First-principles data

Compound, Symmetry, Functional, Volume [Å³ per atom]
Er₃Pt, Pnma, DFT-r2SCAN, 26.4
InAl₄, R-3m, DFT-r2SCAN, 18.3